Sr2LuBiO6 (C2/m), Cd substituting for Lu, 1 in 4 by r²SCAN+rVV10 => net magnetic moment of the simulation cell (spin only) 0.978 Bohr magnetons, maximum spin magnetic moment on a single atom 0.111 Bohr magnetons
ZrPt4S5Se5 (Cm, monoclinic), 2D sheet, 2 layers by r²SCAN+D3(BJ) => hole effective mass (harmonic mean over directions) 0.933 m_e